Crystal; Symmetry; System; Theory; Remark; Result
La2ScRh4P3; P-4m2, no. 115; neutral V_La center, 30-atom cell, from the pure elements; r2SCAN+D3(BJ); -; ΔEf 4.1 eV
K2Ag2ZrS4; C2, no. 5; neutral V_Zr center, 36-atom cell; HSE06 hybrid DFT; doubtful; total magnetic moment per cell 4 μB
AlSiS3; P-31m, no. 162; -; r2SCAN meta-GGA; doubtful: it includes the strain energy of another functional's geometry; heat of formation -0.9 eV per atom
Pt2Ni2Cu5Al; C2, no. 5; Au_Cu center (next to 2 Al, 6 Cu, 2 Ni and 2 Pt), 1 in 15; DFT (PBEsol); -; average DOS within approximately ±0.4 eV of the Fermi level 0.558 states/eV per atom
NbV4W5 (110); P4/mmm, no. 123; 4.4 Å film; HSE06 hybrid DFT; -; workfunction 4.7 eV
Co2FeAl; Fm-3m, no. 225; Li_Co center, 6.25% Li; DFT (PBEsol); -; "average DOS within approximately ±0.4 eV of the Fermi level 0.471 states/eV per atom; spin polarisation near the Fermi level -10.27 %; total magnetic moment per cell 37.7 μB; maximum local spin moment 2.681 μB"
Y3CoTe (110); P2_1/m, no. 11; 3.5 Å film; HSE06 hybrid DFT; -; workfunction 2.7 eV
Pt5Sn (100); Cmmm, no. 65; 10.0 Å film; TM; -; average DOS within approximately ±0.2 eV of the Fermi level 0.742 states/eV per atom
Mo3VS4Se4; Imm2, no. 44; Fe_Mo center (next to 4 S and 2 Se), 1 in 6; r2SCAN meta-GGA; -; average DOS within approximately ±0.4 eV of the Fermi level 0.125 states/eV per atom
MAX-phase Ta2GaC; -; Zn_Ga center, 1 in 8; r2SCAN meta-GGA; -; "unit-cell edge length a 3.104 Å; lattice parameter c 13.59 Å; ⟨d⟩ from the doped site to its 12 NNs 2.959 Å; change in cell volume per atom 0.035 %"
SnGe9Si6; R3m, no. 160; neutral Sn_Si center (site 5 of 6), 48-atom cell, from the pure elements; optPBE-vdW; doubtful: it includes the strain energy of another functional's geometry; ΔEf 0.4 eV
Ba8Ca (101); I4/mmm, no. 139; 11.2 Å film; MS-B86bl; -; workfunction 2.1 eV